DFT results

MgVSiO$_{5}$ (Cc) / PBEsol+DMFT / largest lasting magnetic moment of any d shell in the paramagnetic regime: 1.021 μB / largest equal-time local magnetic moment of any d shell: 1.564 μB
Hf$_{4}$CoP (P4/mcc) / PBEsol+DMFT / largest lasting magnetic moment of any d shell in the paramagnetic regime: 0.109 μB / largest equal-time local magnetic moment of any d shell: 1.434 μB / effective mass enhancement: 1.052
TaIrSi (Pnma), molybdenum atom occupying a tantalum lattice site, substitution level 1/8 / PBEsol+DMFT / largest lasting magnetic moment of any d shell in the paramagnetic regime: 0.275 μB / largest equal-time local magnetic moment of any d shell: 1.786 μB
AlB2-type manganese diboride (P6/mmm), lutetium atom occupying a manganese lattice site, substitution level 1/8 / PBEsol+DMFT / largest lasting magnetic moment of any d shell in the paramagnetic regime: 2.039 μB / largest equal-time local magnetic moment of any d shell: 2.689 μB
Fe3Si (Fm-3m) / PBEsol+DMFT / largest lasting magnetic moment of any d shell in the paramagnetic regime: 2.356 μB / largest equal-time local magnetic moment of any d shell: 2.618 μB
SrRu$_{2}$SiP (I4mm) / PBEsol+DMFT / largest lasting magnetic moment of any d shell in the paramagnetic regime: 0.070 μB / largest equal-time local magnetic moment of any d shell: 1.405 μB
AgNbSe3 (100) surface (#63), 5.2 Å thick film / PBEsol+DMFT / largest lasting magnetic moment of any d shell in the paramagnetic regime: 0.118 μB / largest equal-time local magnetic moment of any d shell: 1.667 μB / effective mass enhancement: 1.036
Na2MnSiSe4 (P-4), neutral Si vacancy, 32-atom cell / PBEsol+DMFT / largest lasting magnetic moment of any d shell in the paramagnetic regime: 4.267 μB / largest equal-time local magnetic moment of any d shell: 4.356 μB
infinite-layer SrCuO$_{2}$, gadolinium atom occupying a strontium lattice site, substitution level 1/8 / PBEsol+DMFT / largest lasting magnetic moment of any d shell in the paramagnetic regime: 0.101 μB / largest equal-time local magnetic moment of any d shell: 0.693 μB
stannite Cu2CdSiTe4 (I-42m), Cr substituting for Cd, 1 in 4 / PBEsol+DMFT / largest lasting magnetic moment of any d shell in the paramagnetic regime: 4.613 μB / largest equal-time local magnetic moment of any d shell: 4.660 μB
MoFe$_{4}$ (P$\bar{1}$) / PBEsol+DMFT / largest lasting magnetic moment of any d shell in the paramagnetic regime: 1.687 μB / largest equal-time local magnetic moment of any d shell: 2.304 μB
Zr$_{6}$FeGa$_{2}$ (P$\bar{6}$2m), neutral vacancy on the gallium sublattice, 27-atom host supercell / PBEsol+DMFT / largest lasting magnetic moment of any d shell in the paramagnetic regime: 0.194 μB / largest equal-time local magnetic moment of any d shell: 1.776 μB
FeIr$_{2}$Zn (P4/mmm) / PBEsol+DMFT / largest lasting magnetic moment of any d shell in the paramagnetic regime: 1.352 μB / largest equal-time local magnetic moment of any d shell: 2.172 μB
Pb2Ti3O8 (P-1), Ga substituting for Pb, 1 in 4 / PBEsol+DMFT / largest lasting magnetic moment of any d shell in the paramagnetic regime: 0.810 μB / largest equal-time local magnetic moment of any d shell: 1.358 μB
diiron boride (I4/mcm), gallium atom occupying a boron lattice site, 6.25% Ga substitution / PBEsol+DMFT / largest lasting magnetic moment of any d shell in the paramagnetic regime: 0.932 μB / largest equal-time local magnetic moment of any d shell: 1.958 μB
Co$_{3}$PdNi$_{3}$ (R3) / PBEsol+DMFT / largest lasting magnetic moment of any d shell in the paramagnetic regime: 1.259 μB / largest equal-time local magnetic moment of any d shell: 1.759 μB
Ba$_{2}$CuP$_{2}$O$_{8}$, (001) surface slab, thickness ≈ 13 Å, S substituted for the outermost O / PBEsol+DMFT / largest lasting magnetic moment of any d shell in the paramagnetic regime: 0.883 μB / largest equal-time local magnetic moment of any d shell: 0.954 μB
Ta$_{2}$Nb, (10$\bar{1}$0) surface slab, ≈12-Å-thick layer, film plane {211} in the underlying cubic frame, outermost Ta exchanged for V / PBEsol+DMFT / largest lasting magnetic moment of any d shell in the paramagnetic regime: 1.595 μB / largest equal-time local magnetic moment of any d shell: 2.460 μB / effective mass enhancement: 2.040
TaMnB$_{4}$ (P6/mmm) / PBEsol+DMFT / largest lasting magnetic moment of any d shell in the paramagnetic regime: 1.596 μB / largest equal-time local magnetic moment of any d shell: 2.372 μB
CrPd$_{3}$Au (C2/c) / PBEsol+DMFT (remark: not the ground state) / largest lasting magnetic moment of any d shell in the paramagnetic regime: 4.257 μB / largest equal-time local magnetic moment of any d shell: 4.355 μB
CsCo$_{2}$Se$_{2}$ (I4/mmm), iodine atom occupying a selenium lattice site, substitution level 1/10 / PBEsol+DMFT / largest lasting magnetic moment of any d shell in the paramagnetic regime: 1.009 μB / largest equal-time local magnetic moment of any d shell: 1.646 μB
Zn$_{2}$Cr$_{3}$AlSe$_{8}$ (R$\bar{3}$m) / PBEsol+DMFT / largest lasting magnetic moment of any d shell in the paramagnetic regime: 3.239 μB / largest equal-time local magnetic moment of any d shell: 3.435 μB
MnIrCoGe (F$\bar{4}$3m), silver atom occupying an iridium lattice site, substitution level 1/8 / PBEsol+DMFT / largest lasting magnetic moment of any d shell in the paramagnetic regime: 3.645 μB / largest equal-time local magnetic moment of any d shell: 3.784 μB
Hf$_{2}$IrCo$_{2}$, (100) surface slab, slab thickness of about 10 Å, indexed in the ordered cell, Co atoms nearest the surface replaced with Ru / PBEsol+DMFT / largest lasting magnetic moment of any d shell in the paramagnetic regime: 0.213 μB / largest equal-time local magnetic moment of any d shell: 1.514 μB / effective mass enhancement: 1.227